Calculated properties

r2SCAN gives the (110) facet of tetrataenite (NiFe) (10.5 Å thick film) a work function of 4.58 eV.
PBE predicts that ordered Hf0.5Ti0.5Si2 in Amm2, orthorhombic has a density of states within about 0.2 eV of the Fermi level of 0.237 states/eV per atom.
TPSS gives a thin (110)-oriented layer of Cs2PtBr6 (~8 Å thick, indexed on the ordered crystal's axes, outermost Br replaced by I) a calculated smallest direct gap of 1.167 eV.
PBE predicts that a neutral Y vacancy (site 1 of 2) in Y2ScInN4 in R3m (32-atom cell) (remark: doubtful) has a net spin moment of the cell of 0.294 μB and a largest spin moment on one atom of 0.113 μB.
LAK gives a (11-20)-oriented Mg3P2 surface in P-3m1, trigonal (12.4 Å thick film) (remark: doubtful: it includes the strain energy of another functional's geometry) a surface energy of 0.92 J/m2.
SevenNet-l3i5 (machine-learned potential) gives Cu2InAlO4 in C2/m, monoclinic a volume of 12.2 Å³/atom.
PBEsol gives a (10-10)-oriented Ni6Ge2P surface in P-62m, hexagonal (21.2 Å thick film) a mean distance to the nearest neighbour of 2.271 Å, a distance between the film's outermost nuclei of 19.62 Å and a shortest distance between two atoms of 2.169 Å.
PBE predicts that GeC in R-3m, rhombohedral has a volume of 12.6 Å³/atom.
PBEsol gives Ti5Ni2PdSi8 in Pm a density of states within about 0.4 eV of the Fermi level of 0.453 states/eV per atom and an energy of mixing from Ti5Pd3Si8 and Ti5Ni3Si8 in the Pm structure of 24.49 meV/atom.
RPBE gives a (110)-oriented AlSb surface in F-43m, cubic (6.5 Å thick film) (remark: doubtful: it includes the strain energy of another functional's geometry) a surface energy of 0.48 J/m2.
r2SCAN gives a (111)-oriented L12 ScAl3 surface (11.8 Å thick film) a work function of 4.36 eV.
PBEsol gives neutral Ga_Al (next to 2 As and 2 Sb) in Ga3Al2AsSb4 in Imm2, orthorhombic (50-atom host supercell, chemical potentials taken from the elemental phases) a defect formation energy of 0.12 eV.
PBEsol predicts that ordered TiSi0.875Ge0.125 in C2/m, monoclinic has a lattice constant a of 8.322 Å, a lattice constant b of 7.246 Å and a lattice constant c of 7.582 Å.
LDA gives a (0001)-oriented hexagonal close-packed Y surface (16.7 Å thick film) (remark: doubtful: it includes the strain energy of another functional's geometry) a surface energy of 1.24 J/m2.
r2SCAN predicts that neutral V_Fe in pyrite FeS2 in Pa-3, cubic (cell size N_atoms = 24) has a mean outward shift of the defect site's first shell of neighbours of 0.072 Å and a largest shift of a host atom of 0.074 Å.
PBEsol predicts that Ba2SrPbO in P4/mmm, tetragonal has a highest zone-centre vibration of the computed cell of 207.5 cm⁻¹.
PBE gives F_N (next to 6 Ti) in Ti3HfCN3 in P4/mmm, tetragonal (1 in every 12 substituted) a density of states within about 0.4 eV of the Fermi level of 0.375 states/eV per atom.
PBEsol gives Sn_Sb in CaZn2Sb2 in P-3m1, trigonal (1 in every 12 substituted) a substitution energy of 0.66 eV.
r2SCAN gives a (101)-oriented tetragonal PtO surface (10.7 Å thick film) a work function of 5.51 eV.
PBE+D3(BJ) predicts that Nb_Mo in TaMoS4 in P-6m2, hexagonal (-1.2% biaxial strain in the (0001) plane, 1/4 doping) has a lattice constant a of 3.188 Å, a lattice constant c of 12.02 Å, a mean distance from the doped site to its 6 nearest neighbours of 2.437 Å and a change in volume per atom of -0.228 %.
PBEsol gives a (11-20)-oriented In2Ga2AlSb5 surface in R3m, rhombohedral (4.5 Å thick film) a calculated smallest direct gap of 1.312 eV.
LDA gives a sheet of SnGeSe2 in Pmc21 (1 layer) a calculated band gap of 0.94 eV.
PBEsol predicts that a (11-20)-oriented NaSnN surface in P6_3mc, hexagonal (8.3 Å thick film) has an ionization energy of 3.46 eV.
SevenNet-l3i5 (machine-learned potential) predicts that Ba6SiGeO10 in I-42m, tetragonal has a shear modulus (Hill average) of 33.85 GPa, a Young's modulus (Hill average) of 87.15 GPa, a highest zone-centre vibration of the computed cell of 831.5 cm⁻¹, an energy of mixing from Ba3SiO5 and Ba3GeO5 in the I4/mcm structure of 2.792 meV/atom, a Poisson's ratio (Hill average) of 0.287 and a longitudinal speed of sound in a polycrystal of 4.482 km/s.